r²SCAN on HSE06 geometries predicts that a Re_Si center in 4H-silicon carbide (4H polytype, charge +2, spin 1/2, on the quasi-cubic site of Si, about C1 symmetry, nucleus: Si with 4 C at 1.87 to 1.94 Å, 3.18 Å from the atom with the most spin) has a net spin on the atom (in its Voronoi cell) of 0.016 electrons.

hybrid DFT (HSE06) predicts that the (In_Si + Pt_Si) complex in silicon (charge 0, spin 1/2, about Cs symmetry, nucleus: Si with 3 Si at 2.32 to 2.34 Å and 1 In at 2.54 Å, 6.22 Å from the atom with the most spin) has a net spin on the atom (in its Voronoi cell) of 0.049 electrons, a net s spin on the atom (in its PAW sphere) of 0.003 electrons and a net p spin on the atom (in its PAW sphere) of 0.021 electrons.

DD-PBE0 on HSE06 geometries gives the (Ti_Hf + O_i) complex in monoclinic hafnium oxide (charge -1, spin 1/2, about C1 symmetry, nucleus: Hf with 8 O at 2.05 to 2.33 Å, 2.12 Å from the atom with the most spin) (remark: this charge is never the stable one) a net spin on the atom (in its Voronoi cell) of -0.015 electrons.